First-principles data

The B vacancy in c-boron phosphide (net charge -3 e) was studied in DFT-HSE06 (remark: from a small supercell, whose images affect the defect strongly; a lower structure may have been missed; this charge state may not be the stable one), where its distance of the 4 nearest-neighbour P atoms from the vacant lattice site equals 1.88 Å.